InGaZnO4 (amorphous), O atom (neighbours Ga at 1.83 Å (which has 4 O), Zn at 2.00 Å (4 O), In at 2.05 Å (4 O)), quench 7, defect-free, rearranged to lower energy, 1 eV broadening, energies calibrated to expt. ZnO peak / r²SCAN with half a core hole (remark: not checked against measurements; a learned potential made the glass) / absolute height of the 1st of 3 peaks in the oxygen K-edge absorption spectrum: 0.84 Mb / σ_abs at O K-edge peak 2 of 3: 1.14 Mb / O K-edge XANES peak cross-section (peak 3 of 3): 0.45 Mb